{"formula": "InLuGe2O7", "sg": "C2/m", "xc": "DFT-PBEsol", "energy of formation [eV per atom]": -2.2}
{"formula": "NaCl-type SrO", "case": "under biaxial strain of +3% in the (110) plane", "xc": "TASK", "mean electron mass [electron masses]": 0.55, "expt.": "unstrained SrO (Fm-3m): electron mass 0.77 m_e (polaron, Hall mobility)"}
{"formula": "Ba2ZnAsSb", "sg": "Cmc21", "xc": "DFT-PBEsol", "calculated band gap [eV]": 0.0}
{"formula": "SnSiO4", "sg": "P312", "case": "+3% biaxial strain in the (0001) plane, other dimensions held", "xc": "DFT-PBEsol", "remark": "doubtful", "hole mass (harmonic mean over directions) [m_e]": 4.433}